DFT results

Q: What does PBEsol give for PdPt5Ge3 (space group Amm2) (under an applied pressure of 8 GPa)?
A: The a-axis length is 3.461 Å, the b is 11.48 Å, the lattice parameter c is 6.629 Å, the crystal density is 16.39 g/cm3, the mean nearest-neighbour distance is 2.480 Å and the minimum distance from Ge to its nearest neighbors is 2.423 Å.

Q: What does PBE give for GaAl3O6 (space group R3) (shear strain of +3.6% between the [11-20] and [0001] directions) (remark: doubtful)?
A: The directional harmonic mean hole mass ⟨1/mh*⟩⁻¹ is 1.773 m₀.

Task: estimate the PBEsol result for ScGaN2 (space group R-3m) (-1.5% uniaxial strain along [11-20]).
Answer: calculated band gap 1.33 eV

Q: What does PBEsol give for LaLuF6 (space group P2/m)?
A: The crystal density is 5.693 g/cm3, the a-axis length is 4.465 Å, the cell angle beta (conventional cell) is 90.29 degrees and the average distance from the La site to its 8 nearest neighbors is 2.384 Å.

Task: estimate the PBE+U result for Gd2Pt6Al3 (space group R-3c).
Answer: volume 18.4 Å³ per atom

Q: What does PBEsol give for Ga3Al2AsSb4 (space group Cm) (-1% equibiaxial strain in (001))?
A: The ΔE vs. the undeformed cell is 1.841 meV/atom and the average in-plane normal stress (+ tensile, − compressive) is -1.028 GPa.

Task: estimate the PBE result for CdAl2O4 (cadmium aluminum oxide) (space group Pnma).
Answer: directional harmonic mean hole mass ⟨1/mh*⟩⁻¹ 2.962 m₀

In the lab, In (face-centered tetragonal, I4/mmm) shows a density of 7280 kg/m³ (293 K).
Task: estimate the PBE result for In (indium metal) (space group R-3m).
Answer: crystal density 6.824 g/cm3, mean nearest-neighbour distance 3.238 Å, a-axis length 3.608 Å and average distance from the In site to its 3 nearest neighbors 3.238 Å

Task: estimate the PBEsol result for Si2CGe (space group Pm) (-2.25% equibiaxial strain in (001)) (remark: doubtful).
Answer: ΔE vs. the undeformed cell 13.65 meV/atom

Task: estimate the Stillinger-Weber (force field) result for hexagonal zinc telluride (space group P63mc) (+1% equibiaxial strain in (0001)).
Answer: ΔE vs. the undeformed cell 1.535 meV/atom and average in-plane normal stress (+ tensile, − compressive) 0.877 GPa

Task: estimate the MACE-MPA-0+D3(BJ) (machine-learned potential) result for In2AlAs3 (space group P3m1).
Answer: lowest q = 0 optical phonon frequency ν_opt (minus sign if imaginary) 27.03 cm-1

Task: estimate the LDA result for NbSSe (space group P-6m2).
Answer: average DOS within approximately ±0.2 eV of the Fermi level 0.902 states/eV per atom

Q: What does revPBE give for AgIn (space group P3m1) (remark: doubtful)?
A: The average DOS within approximately ±0.2 eV of the Fermi level is 0.321 states/eV per atom.

Q: What does PBEsol give for Hf3Ti2N5 (space group R-3m) ((0001) plane strained biaxially by -2.25%, remaining dimensions unchanged)?
A: The mean nearest-neighbour distance is 2.151 Å, the minimum distance from N to its nearest neighbors is 2.101 Å and the first-shell N bond distance (max.) is 2.202 Å.

Task: estimate the PBE result for SrHfO2 (space group R3m) (remark: doubtful).
Answer: directional harmonic mean hole mass ⟨1/mh*⟩⁻¹ 1.590 m₀

Task: estimate the PBE result for double perovskite Cs2AgAsCl6.
Answer: elastic modulus C44 10.54 GPa, isotropic Poisson ratio (VRH) 0.338, polycrystalline longitudinal sound velocity 3.184 km/s, polycrystalline shear wave velocity 1.577 km/s and Debye temperature from elastic constants 170.6 K

Q: What does PW91 give for Ba2TiNbSe6 (space group P-3m1)?
A: The calculated band gap is 0.00 eV.

Task: estimate the HSE06 result for α-BeCl2 (space group Ibam).
Answer: calculated band gap 7.92 eV

Task: estimate the GLLB-SC result for kesterite MgCu2SnS4 (+1.5% axial strain along [001] at fixed cross-section).
Answer: directional harmonic mean hole mass ⟨1/mh*⟩⁻¹ 0.439 m₀

Task: estimate the r2SCAN result for InNa3Se2 (space group Pmmm) (remark: without LO-TO splitting).
Answer: maximum zone-center phonon frequency (no LO-TO splitting) 283 cm-1

Q: What does HSE06@PBE give for K2NaCl3 (space group I4/mmm) (-2% equibiaxial strain in (001))?
A: The calculated band gap is 6.25 eV.

Task: estimate the PBE result for SnGeSi4O12 (space group C2) (at 8 GPa).
Answer: volume 11.8 Å³ per atom

Task: estimate the PBE+D3(BJ) result for Cu4S3Se (space group P3m1).
Answer: average DOS within approximately ±0.4 eV of the Fermi level 0.821 states/eV per atom

Task: estimate the rSCAN result for glaserite K3NaS2O8 (+2.4% equibiaxial strain in (10-10)).
Answer: calculated lowest direct band-gap energy E_dir 6.154 eV